Formula & Space group & Case & Theory & Remark & Result \\
\hline
MgZnSSe & P3m1 & (11-20) surface, 10.1 Å film & HSE06@PBE & - & calculated smallest direct gap 3.384 eV \\
A15 V3Si & Pm-3n & neutral Si vacancy, 32-atom cell, Si-rich & r²SCAN & - & defect formation energy 5.22 eV \\
HfMgN$_2$ & I$\bar{4}$2d & In$_{\mathrm{Hf}}$ defect, 1 out of 8 & PBE & - & lattice constant a 4.843 Å; lattice constant c 9.765 Å; mean distance from the doped site to its 4 nearest neighbours 2.177 Å; change in volume per atom 0.449 % \\
BiSb$_3$Se$_3$Te$_3$ & Cm & neutral Vac$_{\mathrm{Sb}}$ defect (site 1 of 3), 30-site supercell, all Δμ = 0 relative to the elemental phases & LDA & doubtful: it includes the strain energy of another functional's geometry & defect formation energy 2.10 eV \\
InGa3AlPAs4 & Cm & - & r²SCAN & - & hole mass (harmonic mean over directions) 0.324 m_e; energy of mixing from Ga4AlPAs4 and In4AlPAs4 in the Imm2 structure 10.29 meV/atom \\
Cd$_2$SSe(11$\bar{2}$0) surface & P3m1 & 6.4 Å thick film & PBE & - & mean distance to the nearest neighbour 2.546 Å; distance between the film's outermost nuclei 4.734 Å; shortest distance between two atoms 2.481 Å \\
antifluorite potassium oxide & - & neutral Vac$_{\mathrm{K}}$ defect, simulation box of 48 atoms & r²SCAN & - & mean outward shift of the defect site's first shell of neighbours 0.231 Å; largest shift of a host atom 0.258 Å \\
SnSi3 & R3m & (11-20) surface, 6.1 Å film, hydrogen-capped & PBE & - & surface energy relative to the bulk and H2 molecules 0.112 J/m² \\